Calculated properties

r2SCAN ΔSCF predicts that an added Si atom (bonded to 2 O at 1.66 to 1.78 Å and 2 Ti at 2.50 to 2.54 Å; 2.0 Å into the orthorhombic Hf0.5Zr0.5O2 from the electrode's outer plane that the polarization points towards) at Si on Hf's site (2.0 Å into the orthorhombic Hf0.5Zr0.5O2 from the electrode's outer plane that the polarization points towards) in a stack of orthorhombic Hf₀.₅Zr₀.₅O₂ capacitor with TiN(111) electrodes and an excess of 5.6 oxygen atoms per nm² (remark: atoms' shifts narrowly missed their lab check; one small model of the interface; the oxide has a head-to-head domain wall; includes a wider rearrangement of the stack; atoms move off their sites; the oxide's binding energies are probably too high) has a Si 2p XPS peak position in binding energy (EF = 0, calibrated to one measured peak) of 100.13 eV.

HSE06 ΔSCF gives an added Si atom (bonded to 4 O at 1.62 to 1.66 Å; 3.0 Å into the amorphous InGa3Zn2O8 from the interface) at Si on Ga's site with added H (charge +2; 1.8 Å into the amorphous InGa3Zn2O8 from the interface) in a stack of HfO₂ on InGa₃Zn₂O₈ (both amorphous) (remark: atoms' shifts narrowly missed their lab check; one small model of the interface; includes a wider rearrangement of the stack) a XPS binding energy of Si 2p from the valence-band edge of amorphous InGa₃Zn₂O₈, with single-line calibration to experiment of 100.01 eV.